{"formula": "orthorhombic CuCoC8N12", "sg": "Cmmm, no. 65", "xc": "PBEsol+SOC", "remark": "not the ground state; doubtful: it includes the strain energy of another functional's geometry", "energy of mixing from CuC4N6 and CoC4N6 in the P42/mnm structure [meV/atom]": -20.08}